formula	space group	system	functional	remark	result
m-HfO2(-111) surface without adsorbates	-	band of the symmetric C-H stretch of CH3 bonded to N (the lower in wavenumber of 2 such; 2 modes per cell) at the reacting site after the step SiMe2(NMe2)2 → SiMe2(NMe2)* + NMe2*, in-plane cell area of 1.3 nm²	PBEsol	such values missed their lab check in r2SCAN+rVV10; the product may have lower forms	intensity-weighted band centre (harmonic) 2832 cm⁻¹
amorphous indium gallium oxide with an atomic In:Ga ratio of 3:1	-	O atom (bonded to 2 In and 1 Ga; 2.86 Å from the defect) at an O vacancy (charge +2; the missing O was bonded to 2 In and 1 Ga; nearest metals Ga at 2.3 Å, In at 2.5 Å, In at 2.5 Å, Ga at 2.6 Å and In at 2.9 Å)	r2SCAN	not checked against measurements; a learned potential made the glass; without the cell's charged background, about 0.2 eV higher per unit of positive charge; with the core hole its sign may differ	initial-state contribution to the O 1s binding energy shift from the average over O atoms in the defect-free film 0.66 eV; O 1s binding energy shift without final-state effects, relative to the same atom in the absence of the defect 0.59 eV
wurtzite GaN	P6_3mc, no. 186	Cd(Ga)–Zn(Ga) center, μ_tot(q = -1) = 1 μB, μ_tot(q = -2) = 0 μB, q = -2 in a metastable atomic configuration	HISS	the pair isn't bound at some charges; this method missed its lab check	trap level Et − Ev (-2/-1) 1.58 eV; trap depth Ec − Et (-2/-1) 2.48 eV
amorphous gallium zinc oxide with an atomic Ga:Zn ratio of 2:1	-	O atom (bonded to 2 Ga and 2 Zn; 3.11 Å from the defect) at interstitial H (charge +1; as a hydroxyl; nearest metals Ga at 2.3 Å, Zn at 2.4 Å, Ga at 2.5 Å, Ga at 2.5 Å and Zn at 2.6 Å)	LAK on r2SCAN geometries	such values missed their lab check; a learned potential made the glass	NQCC C_Q for ¹⁷O 1.97 MHz
o-Hf0.5Zr0.5O2(100)/a-SiO2 heterostructure	-	O atom (bonded to 1 H at 1.01 Å, 1 Si at 1.71 Å and 1 Zr at 2.25 Å; bonded to the added H; 0.4 Å into the amorphous SiO2 from the interface) at an O vacancy with added 2 H (charge +4; 0.4 Å into the amorphous SiO2 from the interface) in a stack	HSE06 ΔSCF	atoms' shifts narrowly missed their lab check; one small model of the interface; the alloy is an ordered stand-in; the passivant doesn't stay bonded at the defect	EB(O 1s, with defect) − EB(O 1s, same atom without defect) 3.26 eV
bare (100) face of TiN	-	C atom (in C2H5; bonded to 3 H and C) of the adsorbed product of the step GaEt3 → GaEt2* + Et*, adsorbed at an areal density of 0.86/nm²	RPBE ΔSCF on r2SCAN+rVV10 geometries	its lab check passed, but had no case like this; the product may have lower forms	EB(C 1s) (EF = 0, calibrated to one experimental line) 285.09 eV
In2O3 in the amorphous phase	-	O atom (neighbours In at 2.12 Å (which has 6 O), In at 2.14 Å (6 O), In at 2.16 Å (5 O)), quenched structure 6, no defects, broadening of 1 eV, energy axis shifted so the ZnO peak matches experiment	r2SCAN with half a core hole	not checked against measurements; a learned potential made the glass	O K-edge XAS peak cross-section (1st of 2 peaks) 1.09 Mb; O K-edge XAS peak cross-section (peak 2 of 2) 1.01 Mb
gas-phase dissociative ionization of the W(CO)4–pyridine complex to W(CO)4⁺, free neutral pyridine and 2 electrons	-	py: pyridine	PBE0-D3(BJ)//ωB97X-D3(BJ)	not checked against measurements	0 K thermochemical threshold energy 10.01 eV
a-InGaZnO (In:Ga:Zn = 1:4:1)	-	Ga atom (bonded to 5 O at 1.88 to 2.06 Å), non-defective cell, melt-quench realization 3	HSE06 on r2SCAN geometries	such values missed their lab check; a learned potential made the glass	⁷¹Ga C_Q -19.3 MHz
Ta/Ir(100), single adatom at a close-packed step	-	-	transition-state theory on RPBE with r2SCAN+rVV10's prefactor	the same calculation in r2SCAN+rVV10 missed its lab check on barriers	rate constant k(25 °C) per path for terrace hops 1e-12 s⁻¹; rate constant k(100 °C) per path for terrace hops 7.9e-08 s⁻¹; rate constant k(250 °C) per path for terrace hops 0.030 s⁻¹; rate constant k(400 °C) per path for terrace hops 37 s⁻¹
HI(a) → H(a) + I(a) on the Mo(110) surface predosed with bromine to a coverage of 6.2 atoms/nm²	-	in-plane cell area 1.12 nm²	RPBE//rev-vdW-DF2	the saddle is mainly another motion than the bond's breaking; the reactant is unbound in this method, so this means little	activation energy from the adsorbed reactant 0.09 eV
Cl/Co(0001) with 9.5 Cl atoms nm⁻² adsorbed on the originally clean surface	-	removal of one surface atom as CoCl2(g), surface area of 0.63 nm² per cell	RPBE//r2SCAN+rVV10	not checked against measurements; an upper bound	lowest-energy removal cost among the sites examined, any ligands taken off the surface 0.84 eV
amorphous InGaZnO4 (cooled at 270 K/ps)	-	In atom (neighbours O at 2.14, 2.15, 2.25 and 2.43 Å; nearest metal Zn at 2.86 Å; 3.22 Å from the defect) with the most spin in its sphere at an O vacancy holding one H (charge 0; as H on metal; the missing O was bonded to 2 In and 2 Zn; nearest metals Zn at 1.7 Å, Zn at 1.8 Å, Ga at 2.7 Å, In at 2.7 Å and Ga at 3.3 Å)	HSE06 on r2SCAN geometries	a learned potential made the glass; it may ionize in a larger cell; this form is never the stable one in HSE06	s-like net spin within the atom's PAW radius 0.252 electrons; p spin population ρp inside the atom's PAW sphere 0.051 electrons; d contribution to the atomic spin moment inside the PAW sphere 0.005 electrons
gaseous SbMe2(NHtBu)⁻	-	doublet, anion of: (tert-butylamido)dimethylantimony	ωB97X-D3(BJ)	the ion is at best metastable	minimum center–ligand bond length r(Sb–C) 2.168 Å; longest Sb(center)–C(ligand) distance 2.283 Å; Sb–N distance 2.323 Å; θ_C-Sb-C 86 deg; smallest C–Sb–N valence angle 85 deg; widest C–Sb–N angle 145 deg
*H2O + *O → 2 *OH over Ti5Si3(0001) (Si/Ti-terminated)	-	-	harmonic transition-state theory on optB88-vdW//rev-vdW-DF2	the same calculation in rev-vdW-DF2 missed its lab check on barriers; the program warned about an electronic state; an adsorbed atom has sunk below the surface; the barrier may be too low, as DFT didn't follow the whole path	log10 k_fwd (s⁻¹ per site, unit coverages) at 200 °C 3.0; log10 k_fwd (s⁻¹ per site, unit coverages) at 300 °C 4.5; log10 k_fwd (s⁻¹ per site, unit coverages) at 400 °C 5.6
wurtzite AlN	P6_3mc, no. 186	Hf(Al)–Ti(Al) center, charge 0, spin 1, about C1 symmetry, nucleus: Al with 4 N at 1.86 to 1.91 Å, 3.2 Å from the atom with the most spin	HSE06	the isotropic part lacks core polarization	principal ²⁷Al hyperfine coupling of smallest magnitude 9.41 MHz; intermediate-magnitude principal value of the ²⁷Al hyperfine tensor 9.98 MHz; largest-magnitude principal value of the ²⁷Al hyperfine tensor 12.2 MHz